Calculated properties

Compound & Symmetry & Case & Functional & Result \\
\hline
Y$_3$BiO$_6$ & R$\bar{3}$, No. 148 & Na$_{i}$ & the study of a defect (r²SCAN, against HSE06's band edges) & ΔE$_f$ of the defect at midgap under optimal growth conditions for its formation 2.42 eV; Na_i formation energy (E$_F$ at midgap, elemental Na reference) 0.92 eV \\
In$_3$AlP$_4$ & P$\bar{4}$3m, No. 215 & Br$_{i}$ & the study of a defect (r²SCAN, against HSE06's band edges, with one trapped carrier's self-interaction removed) & ΔE$_f$ of the defect at midgap under optimal growth conditions for its formation 3.42 eV; energy to form the interstitial from its elemental reservoir at a mid-gap Fermi level 2.24 eV \\
Sr$_5$Ge$_2$N$_6$ & P2$_1$2$_1$2$_1$, No. 19 & Na$_{Sr}$ & the study of a defect (r²SCAN, against HSE06's band edges) & ΔE$_f$ of the defect at midgap under optimal growth conditions for its formation 1.02 eV \\
chalcopyrite zinc tin phosphide & I$\bar{4}$2d, No. 122 & v$_{Zn}$ & the study of a defect (r²SCAN, against HSE06's band edges) & ΔE$_f$ of the defect at midgap under optimal growth conditions for its formation 1.80 eV \\
SnGe7Te8 & R3m & Ag on Sn's site & the study of a defect (r²SCAN+rVV10, against HSE06's band edges) & ΔE$_f$ of the defect at midgap under optimal growth conditions for its formation -0.35 eV \\
olivine-type Er$_2$ZnS$_4$ & - & P$_{S}$ & the study of a defect (r²SCAN, against HSE06's band edges, with one trapped carrier's self-interaction removed) & ΔE$_f$ of the defect at midgap under optimal growth conditions for its formation 1.33 eV \\
Ag$_3$InGa$_2$Se$_6$ & I$\bar{4}$, No. 82 & Br$_{Se}$ & the study of a defect (r²SCAN+rVV10, against HSE06's band edges) & ΔE$_f$ of the defect at midgap under optimal growth conditions for its formation 0.67 eV \\
ZnAlAsSe & R3m, No. 160 & Ni$_{Al}$ & the study of a defect (r²SCAN, against HSE06's band edges) & ΔE$_f$ of the defect at midgap under optimal growth conditions for its formation 1.61 eV \\
In$_3$GaSb$_4$ & P$\bar{4}$3m, No. 215 & Na$_{i}$ & the study of a defect (r²SCAN+rVV10, against HSE06's band edges) & ΔE$_f$ of the defect at midgap under optimal growth conditions for its formation 0.27 eV; energy to form the interstitial from its elemental reservoir at a mid-gap Fermi level -0.51 eV \\
GeSiO$_4$ & P3$_1$21, No. 152 & Ag$_{i}$ & the study of a defect (r²SCAN, against HSE06's band edges) & ΔE$_f$ of the defect at midgap under optimal growth conditions for its formation 1.80 eV; energy to form the interstitial from its elemental reservoir at a mid-gap Fermi level 1.80 eV \\
Zn$_3$TeSe$_2$ & Cc, No. 9 & Bi$_{Te}$ & the study of a defect (r²SCAN+rVV10, against HSE06's band edges, with one trapped carrier's self-interaction removed) & ΔE$_f$ of the defect at midgap under optimal growth conditions for its formation 1.15 eV; defect formation energy E$_f$ (most stable site, E$_F$ at mid-gap, growth conditions favoring the defect) 1.15 eV \\
SrCaZn$_2$As$_3$ & C2/m, No. 12 & Se$_{i}$ & the study of a defect (r²SCAN, against HSE06's band edges) & ΔE$_f$ of the defect at midgap under optimal growth conditions for its formation 3.05 eV; energy to form the interstitial from its elemental reservoir at a mid-gap Fermi level 0.85 eV \\
In$_3$GaP$_4$ & P$\bar{4}$3m, No. 215 & Pd$_{In}$ & the study of a defect (r²SCAN, against HSE06's band edges) & ΔE$_f$ of the defect at midgap under optimal growth conditions for its formation 2.21 eV \\
Cd$_4$BeTe$_5$ & I$\bar{4}$, No. 82 & Ag$_{Cd}$ & the study of a defect (r²SCAN+rVV10, against HSE06's band edges) & ΔE$_f$ of the defect at midgap under optimal growth conditions for its formation 0.06 eV; defect formation energy E$_f$ (most stable site, E$_F$ at mid-gap, growth conditions favoring the defect) 0.06 eV \\
magnesium orthovanadate & Cmce, No. 64 & Ge$_{V}$ & the study of a defect (r²SCAN, against HSE06's band edges) & ΔE$_f$ of the defect at midgap under optimal growth conditions for its formation 0.92 eV \\
2H-silicon carbide & - & Li$_{i}$ & the study of a defect (r²SCAN, against HSE06's band edges) & ΔE$_f$ of the defect at midgap under optimal growth conditions for its formation 1.70 eV; energy to form the interstitial from its elemental reservoir at a mid-gap Fermi level 1.53 eV \\